compound	space group	method	remark	mean electron effective mass [electron masses]
Cs3NbSeTe3	No. 160	r²SCAN+D3(BJ)	-	1.06
SrPbO3	R-3	HISS+SOC	-	0.40
RbBiOTe	No. 160	DFT (PBEsol)	-	0.25
Ga2AlN2P	No. 44	DFT (r2SCAN)	-	0.18
Cs3NbSe3Te	R3m	DFT (PBEsol)	-	1.12
K3AgC4N4	No. 161	r²SCAN+D3(BJ)-ATM	-	3.31
AlZn2SbSO5	No. 1	DFT (r2SCAN)	-	0.26
ZnHgWO4	No. 9	r²SCAN+rVV10	-	0.68
Al2Si2O7	C2/m	DFT (LDA)	-	0.43
SrAg2Se2	No. 139	MN15-L	-	0.16
Ba2Ga4SeS3Te4	No. 6	PBEsol+D3(BJ)	-	0.40
TaNbN2	Pmm2	r²SCAN+SOC	-	0.47
SrY2O4	No. 63	TASK	-	0.73
KRhSe2	No. 164	OFR2	-	0.37
CdSn4Se5	No. 87	vdW-DF	-	0.21
Rb6OTe2	No. 225	hybrid DFT (HSE06)	-	0.30
Y2Pd2O5	No. 84	DFT (r2SCAN)	-	1.47
Rb2Na2ZrS3Se	No. 1	SG4	-	0.59
Cs2KNaOI2	Immm	DFT (r2SCAN)	-	0.38
Ca2Ga2S5	No. 164	rVV10	-	0.18
Pb3SSe2	No. 164	vdW-DF3-opt2	doubtful	0.12
Cs2SeF2Br4	I4/mmm	DFT (r2SCAN)	-	0.67
KZn4P2As	No. 123	DFT (PBEsol)	doubtful: the gap is so narrow that the bands may be inverted	0.21
Ba2HFI2	No. 115	vdW-DF2	doubtful	0.59